Simulation summary

crystal	symmetry	functional	bulk modulus [GPa]
rhombohedral MnPbMg2O6	No. 146	DFT (PBEsol)	161
La2Ag2O5	C2/m	SevenNet-0 (machine-learned potential)	78
monoclinic SnPdTe4	No. 14	PET-MAD-S 1.6 (machine-learned potential)	42
Fe3WB4	Pc	MACE-MPA-0 (machine-learned potential)	225